Ge(100)-2×1:H, with a single H on every dimer atom, aniline adsorbed, 1.28 nm² periodic slab model
functional: transition-state theory on optB88-vdW//r²SCAN+rVV10
remark: not checked against measurements
log10 k_des (k_des in s⁻¹) for desorption of the intact molecule at 150 °C: 11.6
log10 k_des (k_des in s⁻¹) for desorption of the intact molecule at 250 °C: 12.5
log10 k_des (k_des in s⁻¹) for desorption of the intact molecule at 350 °C: 13.0

a-HfO2 slab with 6.7 surface OH per nm², reaction O-[C3H7Cl2Si]* + HfCl4 → O-HfCl3* + [C3H7Cl2Si]Cl* at a full inhibitor layer of trichloro(propyl)silane (bound by Si(nPr)Cl3 + H* → SiC3H7Cl2* + HCl; 2.5 per nm²), less one molecule per cell,, 1.19 nm² periodic slab model
functional: HSE06-D3(BJ)//r²SCAN+rVV10
remark: not checked against measurements; an unconfirmed saddle; one patch of a glass that a learned potential made
apparent activation energy relative to the separated reactants: -0.58 eV
activation barrier relative to the adsorbed state: 1.56 eV

Cu(111) (clean surface), reaction MoO2(acac)2 → C10H13MoO6* + H* (by C-H scission; MoO2(acac)2 = bis(acetylacetonato)dioxomolybdenum), 1.48 nm² supercell, gas pressure 10 Pa
functional: transition-state theory on r²SCAN+rVV10
remark: this method missed its lab check on sticking probabilities; from a constrained structure, not a true saddle; with estimated vibrations
Arrhenius Ea of the reaction from the adsorbed state at 250 °C: 0.78 eV
log10 A (s⁻¹), reaction from the adsorbed state, 250 °C: 11.5
log10 of the surface reaction rate constant relative to the adsorbed state, k in s⁻¹, T = 250 °C: 4.0
log10 kr (reverse reaction, kr in s⁻¹) at 250 °C: 4.1
log10 of the fraction of impinging molecules that react at 250 °C: 0.0

TiN(111), with a full layer of O in the places of the next N, and H on one O in three, carrying the product of O-H* + MoCp2H2 → O-MoH(C5H5)2* + H2, reaction MoH(C5H5)2* + H2 → MoH2(C5H5)* + CpH, 0.93 nm² periodic slab model
functional: r²SCAN+rVV10
remark: not checked against measurements; the precursor's own reaction is doubtful; the reference surface relaxed to a lower form
overall energy change of reaction from isolated reactants to isolated products: -0.06 eV